First-principles data

Within GGA-PBE, ZrSi5C6 in P3m1 is found to have a hole mass (harmonic mean over directions) of 0.299 m_e. YLuAl2O6 in P2_1/c, No. 14 was studied in GGA-PBEsol, where its hole mass (harmonic mean over directions) equals 1.162 m_e.